At the r2SCAN meta-GGA level, Cd substituting for Al in YGa4Al (space group Pmma) (1 in 4) shows a DOS near EF (about ±0.4 eV) of 0.347 states/eV per atom.
According to HSE06 hybrid DFT, lead incorporated on the silver sublattice in disilver trioxide (space group No. 43) (1 of 12 replaced) has a computed width of the largest electronic gap close to EF of 1.603 eV and a computed HOMO-LUMO gap of 0.000 eV.